DFT results

Crystal  Space group  System  Functional  Remark  Result
polar orthorhombic (Pca21) HfO2 with Sr on 6.25% of the cation sites and compensating vacancies on 3.12% of the O sites  -  (001) film at -2% biaxial strain, one quasi-random Hf30Sr2O62 cell, uniform polarization reversal with the polar and spacer layers swapping roles  r2SCAN  not checked against measurements  polarisation switching barrier 84.0 meV per formula unit; energy of the polarization-reversed state with respect to the starting state, for a fixed dopant arrangement 67.4 meV per formula unit; spontaneous polarization Ps (half the switched charge along c) 50.2 μC cm⁻²
NbN  P-6m2  Sb migration by the vacancy mechanism, on Nb's site, paired with a vacancy of Nb  RPBE on r²SCAN geometries  the same calculation in r2SCAN missed its lab check  Ea for diffusion at constant cv 2.57 eV
Ta(110) with 4.9 Cl per nm² on its terrace  -  etch step *TaOCl2 + *Cl → TaOCl3(g) (the Ta is an adatom, and takes Cl from the terrace), 1.23 nm² cell  r²SCAN+rVV10  -  Ta-Cl separation at the saddle point (bond formed in the reaction) 3.09 Å; Ta–Cl separation at the saddle point (shortest of 3 bonds broken in the reaction) 2.51 Å; length of the longest of 3 scissile Ta-Cl bonds in the transition-state geometry 4.53 Å; ω_imag at the TS, lower bound on its absolute value 73 cm-1
cubic C  Fd-3m, cubic  N–Sn defect pair (NC–SnC), charge 0, spin 1/2, about Cs symmetry, nucleus: C with 4 C at 1.54 to 1.55 Å, 2.52 Å from the atom with the most spin, mean of 2 alike  DD-PBE0 on HSE06 geometries  -  ¹³C isotropic hyperfine parameter a_iso 12.3 MHz; axial component b of the carbon-13 hyperfine tensor (A∥ = a + 2b) 1.22 MHz; Voronoi spin population of the atom 0.009 electrons